| Formula | Symmetry | Theory | Result | measured |
|---|---|---|---|---|
| α-FeF3 | - | r²SCAN+U | crystal density 3.66 g/cm3; energy relative to competing phases -275 meV per atom | density 3.52 g/cm³ (293 K) |
| Mn9As3Te4 | #119 | r2SCAN meta-GGA | volume per atom 25 Å³/atom | - |
| ScZr2C3 | P-3m1 | r2SCAN meta-GGA | largest local moment 0.10 μB; saturation magnetisation μ_0M_s 0.00 T; Fermi-level spin polarization magnitude 0.00 %; energy change from FM to the most stable non-FM ordering -23 meV per magnetic atom | - |
| SrTeO3 | #61 | r2SCAN meta-GGA | computed band gap 3.7 eV | - |
| Mn3FeNi6 | Pm | r2SCAN meta-GGA | modulus of rigidity 76 GPa; E-modulus 199 GPa | - |
| Ba3Cu2O6 | #65 | an independent-particle absorption spectrum (r²SCAN, shifted to HSE06's gap) | computed energy of the absorption threshold above the fundamental gap 0.13 eV; birefringence Δn at 589 nm 1.532; RI at 589 nm 3.09 | - |
| β-Cu2V2O7 | #15 | r²SCAN+U, with HSE06's ε∞ | highest Γ-point phonon frequency including LO–TO splitting 1026 cm-1; largest principal refractive index 2.11 | - |
| TaFe2Ru9Ga2Al4 | #2 | r²SCAN+DMFT at 600 K with a fixed double counting, paramagnetic, with an assumed rate for phonons | DMFT resistivity at 600 K 189 uOhm cm | - |